ωB97X-D3(BJ) gives the gas-phase reaction MoCl5 + cyclo[NHSiH2NHSiH2] → Mo(cyclo[NSiH2NHSiH2])Cl4 + HCl (second reactant: a molecular model of a silazane ring of two Si; surface modeled: silicon nitride) (remark: a structure keeps a stray imaginary mode) an entropy change from separated reactants to the transition state on the doublet potential energy surface at 298 K and 1 bar of -184.8 J/(mol K) and a zero-point energy of the doublet transition state relative to the separated reactants of -9.2 kJ/mol. ωB97X-D3(BJ) gives the gas-phase reaction NH3 + Si(OH)(OSiH3)3 → H2O + Si(NH2)(OSiH3)3 (second reactant: a molecular model of a lone silanol; surface modeled: silica) an activation entropy at 298 K and 1 bar relative to the separated reactants on the singlet surface of -196.4 J/(mol K) and a ZPVE term in the enthalpy barrier for the singlet channel with respect to infinitely separated reactants of 15.3 kJ/mol. ωB97X-D3(BJ) gives the gas-phase reaction Si(CH3)3(OCH3) + Si(OH)(OSiH3)3 → Si(OH)(CH3)3 + Si(OCH3)(OSiH3)3 (second reactant: a molecular model of a lone silanol; surface modeled: silica) an activation entropy at 298 K and 1 bar relative to the separated reactants on the singlet surface of -257.7 J/(mol K) and a ZPVE term in the enthalpy barrier for the singlet channel with respect to infinitely separated reactants of 13.0 kJ/mol. ωB97X-D3(BJ) predicts that the gas-phase reaction MoOF4 + Si(NH2)4 → MoO(NHSi(NH2)3)F3 + HF (second reactant: a molecular model of an amino group; surface modeled: silicon nitride) has an activation entropy at 298 K and 1 bar relative to the separated reactants on the singlet surface of -151.1 J/(mol K) and a ZPVE term in the enthalpy barrier for the singlet channel with respect to infinitely separated reactants of -8.4 kJ/mol. ωB97X-D3(BJ) predicts that the gas-phase protolysis TaCl5 + (CH3)3CNH2 → Ta((CH3)3CNH)Cl4 + HCl has an activation entropy at 298 K and 1 bar relative to the separated reactants on the singlet surface of -176.0 J/(mol K) and a ZPVE term in the enthalpy barrier for the singlet channel with respect to infinitely separated reactants of -8.8 kJ/mol. ωB97X-D3(BJ) gives the exchange of ligands between MoOCl4(g) and SiH3N(CH3)2(g) producing MoO(N(CH3)2)Cl3(g) and SiH3Cl(g) an activation entropy at 298 K and 1 bar relative to the separated reactants on the singlet surface of -211.9 J/(mol K) and a ZPVE term in the enthalpy barrier for the singlet channel with respect to infinitely separated reactants of 10.7 kJ/mol. ωB97X-D3(BJ) gives the vapor-phase ligand metathesis of SnCl4 with Si2H6 giving SnHCl3 and SiH3SiH2Cl an activation entropy at 298 K and 1 bar relative to the separated reactants on the singlet surface of -147.7 J/(mol K) and a ZPVE term in the enthalpy barrier for the singlet channel with respect to infinitely separated reactants of 3.7 kJ/mol. ωB97X-D3(BJ) predicts that the gas-phase oxidative addition MoCp2 + H2 → MoH2Cp2 has a standard entropy of activation at 298 K (p° = 1 bar) on the triplet surface with respect to infinitely separated reactants of -106.0 J/(mol K) and a vibrational zero-point energy of the triplet transition state relative to that of the isolated reactants of 9.8 kJ/mol.